Computed values

When polar orthorhombic (Pca21) HfO2 with Al on 3.12% of the cation sites and F on 1.56% of the anion sites (stress-free, one quasi-random Hf31AlO63F cell, single domain, axis 1 the long one and 3 along the polarization as counted from fluorite) is calculated with r²SCAN+rVV10, the frozen-ion piezoelectric stress coefficient e33 is 0.59 C/m2, the piezoelectric tensor component e33, internal-displacement contribution is -2.01 C/m2 and the unrelaxed-ion elastic constant C33 is 454 GPa. When a stack of amorphous Al2O3 between TaN(001) electrodes with 4.8 more O per nm² (interface 1) is calculated with r²SCAN (remark: one small model of the interface; the same calculation in HSE06 failed its lab check), the n-type Schottky barrier height (metal Fermi level to oxide CBM) is 1.21 eV. When the gas-phase electron-impact dissociative ionization Sn(allyl) + e⁻ → Sn⁺ + allyl + 2e⁻ is calculated with CCSD(T)//ωB97X-D3(BJ) (remark: not checked against measurements), the Eth (thermochemical, 0 K) is 9.17 eV. When Co impurity at the Sigma 11 (113) symmetric tilt boundary about [1-10] in fcc Rh (one solute atom per 0.84 nm²) is calculated with RPBE (remark: only its sign in r2SCAN was checked against measurements), the Rice-Wang change in work of separation per solute atom, solute left in its as-cleaved position (negative if embrittling) is 0.00 eV. We ran ωB97X-D3(BJ) on gaseous InCl2(OSiH3) (name: dichloro(siloxo)indium) and found that its min. In-Cl distance (centre to ligand) is 2.279 Å, its maximum In–Cl distance (central atom to ligand) is 2.289 Å, its In–O distance is 1.949 Å, its Cl–In–Cl angle is 122 deg, its smallest angle subtended at indium by its chlorine and oxygen neighbours is 118 deg and its maximum Cl-In-O angle is 120 deg. We ran rev-vdW-DF2//r²SCAN+rVV10 on an inhibitor layer of butanethiol (bound by BuSH → C4H9S* + ½ H2) on bare (111) face of copper (1.48 nm² cell) (remark: r2SCAN+rVV10 missed its lab check on layers' densities and losses) and found that its reaction energy per added molecule from 0 to 0.7 per nm² is -1.20 eV, its reaction energy per added molecule from 0.7 to 1.3 per nm² is -1.25 eV, its reaction energy per added molecule from 1.3 to 2 per nm² is -1.37 eV, its reaction energy per added molecule from 2 to 2.7 per nm² is -1.31 eV, its reaction energy per added molecule from 2.7 to 3.4 per nm² is -1.35 eV and its reaction energy per added molecule from 3.4 to 4 per nm² is -1.43 eV. When the (311) surface of CoSi2 (space group Fm-3m) (outer planes as cut: Si/Si/Co/Si at depths of 0.0/0.8/1.2/1.6 Å) is calculated with optB88-vdW//rev-vdW-DF2 (remark: not checked against measurements), the surface formation energy (at mid-range chemical potentials) is 1.82 J/m^2. When aqueous Si–Si hydrolysis of the silicon model cluster Si(OH)3–SiH3 (no further explicit waters, etchant at 1 mol/L, direct path with no adduct) is calculated with ωB97M-V/C-PCM//B3LYP-D4 (remark: this method missed its lab check; the change with temperature is unreliable), the log10 of the per-bond transition state theory rate in s⁻¹ at 80 °C in pure H2O is -10.1 and the log10 of the per-bond transition state theory rate in s⁻¹ at 160 °C in pure H2O is -6.6. We ran GGA-PBEsol on SrZrO3 perovskite ((110) film at +2% biaxial strain, space group Pnma) (remark: not checked against measurements) and found that its strain-induced energy change ΔE from the zero-stress state is 38.6 meV per formula unit and its average in-plane stress σ_avg (> 0 for tension) is 4.7 GPa. When Zn-site-doped ZnO (P63mc, [Hf]/([Hf]+[Zn]) = 6.25%, N_Hf = 2.6×10²¹ cm⁻³) (periodic array of neutral dopants, at the undoped r2SCAN lattice, no spin-orbit coupling) is calculated with r²SCAN (remark: the same calculation in HSE06 missed its lab check), the computed band gap change of the undoped host at the same electron concentration in a jellium background is -0.115 eV, the upward shift of the absorption onset energy (pristine host, same electron density, uniform neutralising background) is 2.667 eV, the optical mass m_opt with the donors replaced by host atoms and jellium at the same free-electron count is 0.705 m_0 and the unscreened ħω_p (undoped host, same electron count, jellium background) is 3.22 eV. When interstitial molecular O2 in amorphous In-Ga-Zn-O with In:Ga:Zn of 4:2:3 (charge -1, as a superoxide ion, with O bonded to In at 2.29 Å, In at 2.56 Å, In at 2.59 Å, and O bonded to no metal) is calculated with r²SCAN (remark: a learned potential made the glass), the d_O–O is 1.340 Å, the maximum harmonic wavenumber ν̃_max of the defect atoms, host held fixed is 1111 cm⁻¹ and the Bader charge averaged over those O atoms is -0.42 e. When the gas-phase dissociative electron attachment e⁻ + W(OH)3 → W(OH)2⁻ + OH is calculated with ωB97M-V//ωB97X-D3(BJ) (remark: not checked against measurements; a ground state's spin is unsure), the Eth (thermochemical, 0 K) is 3.72 eV. We ran r²SCAN on an H atom (neighbours In at 1.81 Å (which has 4 O), In at 2.02 Å (5 O); nearest O at 2.61 and 2.71 Å) at interstitial H (charge -1; as H on metal; nearest metals In at 1.8 Å, In at 2.0 Å, Ga at 3.0 Å, Ga at 3.0 Å and In at 3.1 Å) in InGaZnO4 in the amorphous phase (remark: such values missed their lab check, which had only other elements; a learned potential made the glass; usually not the lowest form at this charge; includes a lasting rearrangement of the glass) and found that its C_Q(²H) is 0.056 MHz and its quadrupolar asymmetry is 0.35. When an Ru adatom on Ru(0001) (unreacted with the surface) is calculated with GGA-PBEsol (remark: the same calculation in r2SCAN+rVV10 missed its lab check), the energy released on adsorbing a free atom from vacuum (positive if exothermic) is 6.24 eV. We ran r²SCAN on amorphous In-Ga-Zn oxide (In:Ga:Zn = 1:2:1) (remark: a learned potential made the glass) and found that its P(CN = 2) for O is 0 %, its P(CN = 3) for O is 62 %, its P(CN = 4) for O is 37 % and its P(CN = 5) for O is 0 %. We ran r²SCAN on a complex of O replacing C and F at an interstitial site in 4H-SiC (space group P6_3mc) (in its lowest form at each charge) (remark: not checked against measurements) and found that its V_rel (q = +1, EF = VBM) is 9.7 Å3, its relaxation volume for q = +1, EF at the CBM is 10.1 Å3, its strain derivative of the defect formation energy, dE_f/dε, for biaxial tension in the (001) plane, q = +1, EF at the VBM is -270 meV/%, its strain sensitivity of the defect formation energy under [100] uniaxial tensile stress, signed minimum over orientations (q = +1, Fermi level at VBM) is -157 meV/% and its max. dE_f/dε over orientations (uniaxial stress ∥ [100], tensile ε > 0, q = +1, EF = E_VBM) is -9 meV/%.